Computed values

At the r²SCAN+rVV10 level, TlGaPaCl$_{6}$ [P$\bar{3}$1c] shows a net magnetization of 0.11 μB/atom.

At the r²SCAN+U level, CaPuO$_{2}$(SeO$_{3}$)$_{2}$ [P$\bar{1}$] shows a net magnetization of 0.17 μB/atom.

According to r²SCAN+U, Pb$_{2}$NiNpO$_{8}$ [Cmmm] has a net magnetization of 0.00 μB/atom.

According to r²SCAN+rVV10, Cs$_{3}$Y$_{3}$NpSe$_{8}$ [R$\bar{3}$m] has a net magnetization of 0.20 μB/atom.